Formula	Symmetry	System	Functional	m_e* [m₀]
tetragonal CaMgNH	I-4m2	with the lattice vectors of CaMgNF	PBE+rVV10L	0.42
orthorhombic Ge2N2O	Cmc21	ε_biax = -3% in the (010) plane, all other strains zero	DFT-PBE	0.33
rhombohedral MgPbZn3S5	R3m	-	rSCAN	1.07
cubic Sc2ZnO4	Fd-3m	-	DFT-PBE	0.42